Computed values

When orthorhombic Nb3Ta3Al2 (#25) is calculated with r²SCAN, the average DOS within approximately ±0.2 eV of the Fermi level is 1.290 states/eV per atom.
When hexagonal LaRu3Si2 (#191) is calculated with r²SCAN, the average DOS within approximately ±0.2 eV of the Fermi level is 0.815 states/eV per atom.
We ran revTPSS on orthorhombic NbWMoSi6 (#42) (-2.4% (001) biaxial strain) and found that its average DOS within approximately ±0.2 eV of the Fermi level is 0.271 states/eV per atom.
When a sheet of SiGeS2Se2 is calculated with GGA-PBEsol, the average DOS within approximately ±0.2 eV of the Fermi level is 0.198 states/eV per atom.
We ran LDA on B2 NiAl and found that its average DOS within approximately ±0.2 eV of the Fermi level is 0.421 states/eV per atom and its mean Fermi velocity ⟨vF⟩ is 7.349 10⁵ m/s.
We ran GGA-PBEsol on a sheet of Ti2S2Se and found that its average DOS within approximately ±0.2 eV of the Fermi level is 0.788 states/eV per atom.
When InNaO (P4/mmm) is calculated with r²SCAN, the average DOS within approximately ±0.2 eV of the Fermi level is 0.194 states/eV per atom.
We ran r²SCAN on cubic LaZn (#221) and found that its average DOS within approximately ±0.2 eV of the Fermi level is 0.997 states/eV per atom and its mean Fermi velocity ⟨vF⟩ is 4.171 10⁵ m/s.
We ran PBE+D3(BJ) on NbSnSe2Te2 (P2/m) (-3% biaxial strain in the (001) plane) and found that its average DOS within approximately ±0.2 eV of the Fermi level is 0.424 states/eV per atom, its elastic strain energy is 13.31 meV/atom and its average in-plane stress (tensile positive) is -2.746 GPa.
We ran LDA on orthorhombic Ru3Co (#44) and found that its average DOS within approximately ±0.2 eV of the Fermi level is 1.127 states/eV per atom, its mean Fermi velocity ⟨vF⟩ is 3.687 10⁵ m/s and its maximum local spin moment is 0.000 μB.
We ran GGA-PBEsol on cubic Ta3SiC4 (#215) (+2% [001] uniaxial strain) and found that its average DOS within approximately ±0.2 eV of the Fermi level is 0.549 states/eV per atom, its elastic strain energy is 2.513 meV/atom and its σ_uniaxial (tensile > 0) is 3.212 GPa.
We ran LDA on orthorhombic Na2ZnGe (#63) (shear strain of +3.6% between the [010] and [100] directions) (remark: doubtful) and found that its average DOS within approximately ±0.2 eV of the Fermi level is 0.090 states/eV per atom.